{"compound": "hexagonal strontium lead phosphide (SrPbP)", "space_group": "P6̄m2", "method": "DFT-PBEsol", "density of electronic states g(E) within roughly 0.2 eV on either side of the Fermi level [states/eV per atom]": 0.367, "mean Fermi speed [10⁵ m/s]": 6.380}
{"compound": "rhombohedral TiHfCN", "space_group": "R3m", "method": "DFT-PBE", "density of electronic states g(E) within roughly 0.2 eV on either side of the Fermi level [states/eV per atom]": 0.311, "mean Fermi speed [10⁵ m/s]": 6.383}
{"compound": "rhombohedral Si₅C₃Ge₂", "space_group": "R3m", "system": "(0001) biaxial strain, ε = +2%", "method": "GFN1-xTB (tight binding)", "density of electronic states g(E) within roughly 0.2 eV on either side of the Fermi level [states/eV per atom]": 0.074, "energy relative to the unstrained structure [meV/atom]": 7.966, "average in-plane stress (σxx + σyy)/2 (tensile > 0) [GPa]": 4.309}
{"compound": "hexagonal zirconium molybdenum nitride (ZrMoN₂)", "space_group": "P6̄m2", "method": "WC", "density of electronic states g(E) within roughly 0.2 eV on either side of the Fermi level [states/eV per atom]": 0.519, "mean Fermi speed [10⁵ m/s]": 2.534}
{"compound": "monoclinic chromium vanadium sulfide (CrVS₄)", "space_group": "P2/m", "system": "(001) biaxial strain, ε = +1%", "method": "PBE+D3(BJ)", "density of electronic states g(E) within roughly 0.2 eV on either side of the Fermi level [states/eV per atom]": 0.587, "spin polarisation in the vicinity of the Fermi level [%]": -8.32, "maximum local spin moment [μB]": 2.018, "energy relative to the unstrained structure [meV/atom]": 1.520, "average in-plane stress (σxx + σyy)/2 (tensile > 0) [GPa]": 1.435}
{"compound": "hexagonal yttrium aluminum phosphide (Y₂AlP₃)", "space_group": "P6̄m2", "method": "WC", "density of electronic states g(E) within roughly 0.2 eV on either side of the Fermi level [states/eV per atom]": 0.203}
{"compound": "tetragonal copper indium oxide (CuInO₂)", "space_group": "P4mm", "method": "DFT (LDA)", "density of electronic states g(E) within roughly 0.2 eV on either side of the Fermi level [states/eV per atom]": 0.281, "mean Fermi speed [10⁵ m/s]": 5.804}
{"compound": "monoclinic hafnium titanium nitride (Hf₂Ti₃N₅)", "space_group": "C2/m", "system": "ε_[001] = +2.25%, uniaxial", "method": "rSCAN", "density of electronic states g(E) within roughly 0.2 eV on either side of the Fermi level [states/eV per atom]": 0.383}
{"compound": "tetragonal CeCu₂SiGe", "space_group": "I4mm", "system": "(100) biaxial strain, ε = +1.6%", "method": "DFT-PBEsol", "remark": "doubtful", "density of electronic states g(E) within roughly 0.2 eV on either side of the Fermi level [states/eV per atom]": 1.137, "spin polarisation in the vicinity of the Fermi level [%]": 57.46, "energy relative to the unstrained structure [meV/atom]": 6.431}
{"compound": "hcp Ag", "system": "under uniaxial strain of +1% in the [0001] direction, other dimensions fixed", "method": "DFT-PBEsol", "density of electronic states g(E) within roughly 0.2 eV on either side of the Fermi level [states/eV per atom]": 0.297}
{"compound": "trigonal CdCo₂SiO₆", "space_group": "P3̄m1", "method": "DFT-PBE", "density of electronic states g(E) within roughly 0.2 eV on either side of the Fermi level [states/eV per atom]": 0.478}
{"compound": "hafnium tantalum selenide (HfTaSe₄)", "system": "ultrathin sheet, +1% in-plane biaxial strain", "method": "DFT (LDA)", "density of electronic states g(E) within roughly 0.2 eV on either side of the Fermi level [states/eV per atom]": 0.383}